CuF6Mn [R-3] by CHGNet 0.3.0 (machine-learned potential) (remark: not the ground state; without LO-TO splitting) -> highest Γ-point phonon frequency 497 cm^-1
TiTaWMo [Pmmm] by HSEsol (remark: without LO-TO splitting) -> highest Γ-point phonon frequency 276 cm^-1
ordered CuAlSe0.5S1.5 [C2] by HSE06 (remark: without LO-TO splitting) -> highest Γ-point phonon frequency 438 cm^-1
ZnHfPtPd [F-43m] by PBEsol (remark: without LO-TO splitting) -> highest Γ-point phonon frequency 155 cm^-1